With MVS, we obtain for a (100)-oriented surface of AlRu2La2 [No. 71] (6.0 Å film) a work function of 2.91 eV.

Calculations on a (11-20)-oriented surface of Cr4V3 [No. 160] (8.1 Å film) with HISS yield a work function of 4.88 eV.

Calculations on a (11-20)-oriented surface of HfNbCSn [No. 164] (4.9 Å film) with r2SCAN yield a work function of 3.55 eV.

With PBEsol, we obtain for a (100)-oriented surface of AlAu8 [No. 12] (8.8 Å film) a work function of 5.09 eV.